| Formula | Symmetry | Case | Functional | Calculated energy band gap [eV] | lab value |
|---|---|---|---|---|---|
| intermetallic Mg7Li | P-6m2, no. 187 | -1.5% biaxial strain in the (0001) plane | PBEsol | 0.00 | - |
| pyrochlore Y2Hf2O7 | Fd-3m, no. 227 | - | HSE06@PBE | 4.93 | - |
| Hf3Nb3C2N4 | C2/m | C2/m order with 50% unlike pairs | optB88-vdW | 0.00 | - |
| strontium calcium tin oxide SrCaSn2O6 | Fm-3m, no. 225 | - | HSE06 | 3.34 | - |
| NaCl-type NaI | - | at 0.5 GPa | HSE06@PBE | 4.66 | NaI (Fm-3m) at ambient pressure: band gap = 5.8 eV |
| Ca2TeO5 | C2/c, no. 15 | - | HSE06@PBE | 4.27 | - |
| intermetallic Mn2Fe2PdNi3 | Pmmm, no. 47 | - | PBEsol | 0.00 | - |
| Ca4PtO6 | R-3c | on the lattice of Sr4PtO6 | HSE06@PBE | 3.86 | - |
| magnesium zinc selenide MgZnSe2 | R3m, no. 160 | - | r2SCAN0 | 3.97 | - |
| monoclinic HfO2 | P2_1/c, no. 14 | -1.5% biaxial strain in the (001) plane | r2SCAN | 4.63 | unstrained HfO2 (monoclinic, P21/c): band gap = 5.7 eV |
| AlSb | F-43m | - | HSE06@PBE | 1.78 | band gap = 1.62 eV (cubic, 298 K) |
| chromium titanium zirconium nitride CrTi3ZrN5 | I4mm, no. 107 | -2.4% biaxial strain in the (001) plane | PBEsol | 0.00 | - |